First-principles data

Compound & Symmetry & Method & Remark & Calculated E$_g$^dir [eV] & experiment \\
\hline
CsCeCdSe$_3$ & Cmcm & revPBE & - & 0.43 & band gap = 2.4 eV (orthorhombic) \\
rock-salt YbSe & Fm$\bar{3}$m & r2SCAN0 & - & 2.28 & - \\
CsSmCdSe3 & Cmcm & optB86b-vdW & 4f levels left out & 1.99 & band gap = 2.47 eV (single crystal, (010) face) \\
K$_2$CuNbS$_4$ & Fddd & r²SCAN & - & 2.42 & - \\